Simulation summary

Compound	Symmetry	System	Functional	Remark	²⁹Si isotropic hyperfine coupling constant [MHz]	Anisotropic ²⁹Si hyperfine constant b (A∥ = a + 2b) [MHz]
diamond cubic Si	Fd-3m	Au on Si's site next to interstitial Fe, charge +1, spin 1, about Cs symmetry, nucleus: Si with 4 Si at 2.34 to 2.40 Å and 1 Fe at 2.57 Å, 2.57 Å from the atom with the most spin	DD-PBE0 on HSE06 geometries	may be spin-contaminated; the isotropic part lacks core polarization	-10.5	2.05
4H-carborundum	-	Pd(Si), 4H polytype, charge -2, spin 1, on the hexagonal site of Si, about C3v symmetry, nucleus: Si with 4 C at 1.80 to 1.90 Å, 3.08 Å from the atom with the most spin, mean of 3 alike	DD-PBE0 on HSE06 geometries	the ground state is unsure; the isotropic part lacks core polarization	-8.25	-0.54
β-trisilicon tetranitride	-	Si(N)-Al(Si), charge +1, spin 1/2, on the N site with 3 Si at a mean 1.73 Å, about C1 symmetry, nucleus: Si with 4 N at 1.71 to 1.76 Å, 4.13 Å from the atom with the most spin	DD-PBE0 on HSE06 geometries	this charge is never the stable one; the isotropic part lacks core polarization	-14.1	-1.66